Simulation summary

Ru2ZrGe (Fm-3m), at 600 K
functional: r2SCAN
phonon frequency at which cumulative κ_lat reaches 50% of the total: 126 cm⁻¹
phonon frequency at which cumulative κ_lat reaches 90% of the total: 201 cm⁻¹

alpha-BaZn2As2 (Pnma), calculated at 300 K
functional: r2SCAN
lattice thermal conductivity along the a axis: 1.7 W/(m K)
lattice thermal conductivity along the b axis: 2.9 W/(m K)
κ_lat (c axis): 1.9 W/(m K)

In1 Mg2 O6 Ta1 (R3)
functional: r2SCAN
Kurtz–Perry effective second-harmonic generation coefficient d_KP: 2.57 pm/V
largest second-harmonic generation d coefficient for all-parallel polarisations: 5.02 pm/V
Miller coefficient: 0.099 pm/V

YHSe (P-6m2), at 300 K
functional: r2SCAN
cutoff frequency for 50% of the phonon heat transport in 100 nm grains: 119 cm⁻¹
cutoff frequency for 90% of the phonon heat transport in 100 nm grains: 174 cm⁻¹

Aurivillius-phase SrBi2Ta2O9 (Cmc21), Ta 4f7/2 core level
functional: HSE06
VBM-referenced binding energy (BE): 22.85 eV

Ba1 Hg1 Se2 (Pmc2_1)
functional: r²SCAN and r²SCAN+rVV10
largest ω_LO among the polar modes: 245 cm⁻¹

Au7P10I (P-31m)
functional: r2SCAN
frequency of the strongest IR mode: 501 cm⁻¹
IR intensity of the most intense mode: 109 km/mol
total infrared absorption intensity: 353 km/mol
largest ω_LO among the polar modes: 502 cm⁻¹

Mo1 O7 Te1 Zn2 (P2_1), calculated at 300 K
functional: r2SCAN
phonon frequency at which cumulative κ_lat reaches 50% of the total: 37 cm⁻¹
phonon frequency at which cumulative κ_lat reaches 90% of the total: 145 cm⁻¹